compound & system & method & remark & harmonic wavenumber [cm-1] \\
\hline
OH-terminated α-cristobalite SiO2(101) with 4.9 single Si-OH groups per nm² & band of the bend of OH bonded to Si (the higher in wavenumber of 2 such; one mode per cell) at the reacting site before the step O-Ru(EtCp)* + N2H4 → O-Ru(NHNH2)* + EtCpH (earlier: Ru(EtCp)(dmpd) binds at O-H and loses dmpd as Hdmpd; dmpd = 2,4-dimethylpentadienyl), cell area 1.6 nm² & DFT (PBEsol) & such values missed their lab check in r2SCAN+rVV10; another conformer than in r2SCAN+rVV10 & 1050 \\